First-principles data

Crystal	Space group	System	Method	Remark	IP [eV]
copper iron tin sulfide	I-42m, No. 121	(100) facet, slab thickness = 10.8 Å	hybrid DFT (HSE06)	not the ground state	5.9
bismuth oxysulphide	Pnnm, No. 58	(001) facet, slab thickness = 5.7 Å	HISS	-	5.7
CdNiF4	-	(010) film, about 10 Å thick ({110} on the underlying tetragonal axes), with Cl for the outermost F	hybrid DFT (HSE06)	-	7.3
Rb4BeP2	R-3m, No. 166	(11-20) facet, slab thickness = 8.6 Å	DFT (PBEsol)	-	2.6